{"compound": "AlCuRu2", "space_group": "P2/m", "method": "LAK", "average DOS within approximately ±0.2 eV of the Fermi level [states/eV per atom]": 0.901}
{"compound": "SnNiIrZr", "space_group": "R3m", "system": "under uniaxial strain of +1.2% in the [11-20] direction", "method": "r2SCAN", "remark": "doubtful", "average DOS within approximately ±0.2 eV of the Fermi level [states/eV per atom]": 0.711, "avg. Fermi velocity vF [10⁵ m/s]": 3.286, "elastic strain energy [meV/atom]": -0.026, "tension-positive uniaxial stress [GPa]": 1.204}
{"compound": "AlCuTi4", "space_group": "P4/mmm", "method": "LDA", "average DOS within approximately ±0.2 eV of the Fermi level [states/eV per atom]": 0.918}
{"compound": "AlNi4Y2Ge3", "space_group": "P-4m2", "system": "under uniaxial strain of +3% in the [100] direction", "method": "r2SCAN+rVV10", "average DOS within approximately ±0.2 eV of the Fermi level [states/eV per atom]": 0.573}
{"compound": "PbSnAs2", "space_group": "R3m", "method": "HSE06", "average DOS within approximately ±0.2 eV of the Fermi level [states/eV per atom]": 0.383, "avg. Fermi velocity vF [10⁵ m/s]": 8.409}
{"compound": "PdTe (palladium monotelluride)", "space_group": "F-43m", "method": "LDA", "average DOS within approximately ±0.2 eV of the Fermi level [states/eV per atom]": 0.831}
{"compound": "Zr3Cu4SiGe", "space_group": "P-6", "method": "AM05", "average DOS within approximately ±0.2 eV of the Fermi level [states/eV per atom]": 0.376}
{"compound": "MnSi (manganese monosilicide)", "space_group": "Pm-3m", "method": "r2SCAN+SOC", "average DOS within approximately ±0.2 eV of the Fermi level [states/eV per atom]": 0.906}